Simulation summary

Compound; Case; Method; Remark; Quadrupole coupling C_Q of ¹⁷O [MHz]; Field-gradient asymmetry η
melt-quenched amorphous InGaZnO4 (quench rate 3 K/ps); "O atom (of a hydroxyl; neighbours Ga at 1.88 Å (which has 4 O), Zn at 2.09 Å (4 O), Zn at 2.39 Å (4 O); H at 0.974 Å; 0.97 Å from the defect) at interstitial H (charge +1; as a hydroxyl; nearest metals Zn at 2.6 Å, Ga at 2.6 Å, Zn at 2.7 Å, In at 2.8 Å and In at 3.2 Å)"; r²SCAN; "such values missed their lab check; a learned potential made the glass; includes a lasting rearrangement of the glass"; -6.16; 0.52